- adsorbate-free Cu(111), C atom (in C2H4; bonded to 2 H and C, and to Cu of the surface; one of 2 alike) of the adsorbed product of the step Et* → CH2=CH2* + H* (earlier: Et is adsorbed alone), coverage = 1.14/nm2: RPBE ΔSCF on r²SCAN+rVV10 geometries (remark: the product may have lower forms) C 1s core-level binding energy (CLBE, Fermi-level reference, aligned to one measured peak) 284.00 eV
- Si(100)-(2×1), with one F on each dimer atom, C atom (in C5H2F6O2; bonded to O and 2 C, and to Si of the surface) of reacted hexafluoroacetylacetone (enol) (inserted into a surface Si-Si bond), coverage 0.85 per nm²: PBEsol ΔSCF on r²SCAN+rVV10 geometries (remark: its lab check passed, but had no case like this; other products may be lower) BE(C 1s) relative to E_vac of the surface prior to adsorption (single-line experimental calibration) 292.77 eV